Calculated properties

crystal & case & method & remark & result \\
\hline
non-crystalline In–Ga–Zn oxide with [In]:[Ga]:[Zn] = 2:3:1 & Ga atom (bonded to 5 O at 1.88 to 1.98 Å), undefected host, quenched structure no. 4 & LAK on r2SCAN geometries & such values missed their lab check; a learned potential made the glass & ⁷¹Ga quadrupole coupling constant (C_Q) 15.5 MHz \\
non-crystalline Ga-Zn oxide of metal composition Ga:Zn = 1:2 & Ga atom (bonded to 4 O; 3.53 Å from the defect) at interstitial H (charge -1; as H on metal; nearest metals Zn at 1.7 Å, Ga at 1.7 Å, Zn at 2.7 Å, Zn at 3.0 Å and Zn at 3.1 Å) & HSE06 on r2SCAN geometries & such values missed their lab check; a learned potential made the glass; usually not the lowest form at this charge & ⁷¹Ga quadrupole coupling constant (C_Q) 5.0 MHz \\
non-crystalline In–Ga–Zn oxide with [In]:[Ga]:[Zn] = 1:4:1 & Ga atom (bonded to 5 O; to 6 O without the defect; 2.43 Å from the defect) at an O vacancy (charge +2; the missing O was bonded to 3 Ga; nearest metals Ga at 2.4 Å, Ga at 2.7 Å, Ga at 2.9 Å, Ga at 3.3 Å and Ga at 3.5 Å) & HSE06 on r2SCAN geometries & such values missed their lab check; a learned potential made the glass & ⁷¹Ga quadrupole coupling constant (C_Q) 19.5 MHz \\
amorphous In-Ga-Zn oxide (In:Ga:Zn = 2:1:1) & Ga atom (bonded to 4 O; 3.75 Å from the defect) at an O vacancy holding two H (charge 0; as two H on metals; the missing O was bonded to 3 In; nearest metals In at 1.9 Å, In at 2.1 Å, In at 2.3 Å, In at 3.1 Å and Ga at 3.4 Å) & DFT (r2SCAN) & such values missed their lab check; a learned potential made the glass & ⁷¹Ga quadrupole coupling constant (C_Q) 11.5 MHz; electric field gradient asymmetry parameter 0.40 \\
non-crystalline Ga-Zn oxide of metal composition Ga:Zn = 1:5 & Ga atom (bonded to 4 O; 2.02 Å from the defect) at an O vacancy (charge +2; the missing O was bonded to 1 Ga and 3 Zn; nearest metals Ga at 2.0 Å, Zn at 2.1 Å, Zn at 2.6 Å, Zn at 2.7 Å and Ga at 3.2 Å) & LAK on r2SCAN geometries & such values missed their lab check; a learned potential made the glass & ⁷¹Ga quadrupole coupling constant (C_Q) 28.2 MHz \\
non-crystalline In–Ga–Zn oxide with [In]:[Ga]:[Zn] = 1:1:4 & Ga atom (bonded to 4 O; 3.13 Å from the defect) at an O vacancy with one H 3.8 Å away (charge -1; as H on metal; the missing O was bonded to 1 In, 1 Ga and 2 Zn; the metals nearest to the vacant site are Zn at 1.6 Å, In at 1.6 Å, Zn at 2.1 Å, Zn at 2.4 Å and Ga at 2.9 Å) & LAK on r2SCAN geometries & such values missed their lab check; a learned potential made the glass; it may ionize in a larger cell; metals trap two of the electrons, and in HSE06 such forms are almost never as stable as charge +1 & ⁷¹Ga quadrupole coupling constant (C_Q) 7.8 MHz \\
amorphous In-Ga oxide (In:Ga = 1:2) & Ga atom (bonded to 4 O at 1.80 to 1.92 Å), defect-free, quenched sample 4 & r2SCAN with semicore states & such values missed their lab check; a learned potential made the glass & ⁷¹Ga quadrupole coupling constant (C_Q) -33.5 MHz \\
amorphous In-Ga oxide (In:Ga = 1:5) & Ga atom (bonded to 5 O at 1.80 to 2.08 Å), defect-free, quenched sample 5 & r2SCAN with semicore states & such values missed their lab check; a learned potential made the glass & ⁷¹Ga quadrupole coupling constant (C_Q) -31.3 MHz \\
non-crystalline Ga-Zn oxide of metal composition Ga:Zn = 1:1 & Ga atom (bonded to 4 O; 3.49 Å from the defect) at an O vacancy (charge +2; the missing O was bonded to 2 Ga and 1 Zn; nearest metals Ga at 2.0 Å, Ga at 2.1 Å, Zn at 2.5 Å, Ga at 3.3 Å and Ga at 3.4 Å) & DFT (r2SCAN) & such values missed their lab check; a learned potential made the glass & ⁷¹Ga quadrupole coupling constant (C_Q) 11.1 MHz; electric field gradient asymmetry parameter 0.77 \\
non-crystalline In-Ga oxide of metal composition In:Ga = 2:1 & Ga atom (bonded to 5 O at 1.83 to 2.23 Å), undefected host, quenched structure no. 8 & r2SCAN with semicore states & such values missed their lab check; a learned potential made the glass & ⁷¹Ga quadrupole coupling constant (C_Q) 22.5 MHz \\
amorphous Ga2O3 & Ga atom (with a share of the trapped electrons; neighbours O at 1.87, 1.88 and 1.91 Å; nearest metal Ga at 2.40 Å; 3.31 Å from the defect) at interstitial H (charge -1; as a hydroxyl; nearest metals Ga at 2.3 Å, Ga at 2.3 Å, Ga at 2.4 Å, Ga at 2.5 Å and Ga at 2.9 Å) & HSE06 on r2SCAN geometries & such values missed their lab check; a learned potential made the glass; metals trap two of the electrons; includes a lasting rearrangement of the glass & ⁷¹Ga quadrupole coupling constant (C_Q) -25.2 MHz; electric field gradient asymmetry parameter 0.35 \\
amorphous Ga-Zn oxide (Ga:Zn = 2:1) & Ga atom (bonded to 4 O; 2.90 Å from the defect) at interstitial H (charge +1; as a hydroxyl; nearest metals Ga at 2.4 Å, Ga at 2.4 Å, Ga at 2.6 Å, Ga at 2.9 Å and Ga at 2.9 Å) & HSE06 on r2SCAN geometries & such values missed their lab check; a learned potential made the glass; includes a lasting rearrangement of the glass & ⁷¹Ga quadrupole coupling constant (C_Q) 20.8 MHz \\